PBEsol ΔSCF on r2SCAN+rVV10 geometries run on clean Ru(0001), surface Ru atom (bonded to 9 Ru, and to O of the adsorbate; level with the adsorbate-free surface's top heavy atom; one of 2 alike) beside intact adsorbed acetylacetone (enol), coverage 0.99 per nm² (remark: its lab check passed, but had no case like this) finished: Ru 3d5/2 core-level binding energy relative to EF (calibrated against one experimental peak) = 279.84 eV, Ru 3d5/2 CLS relative to the substrate component = -0.15 eV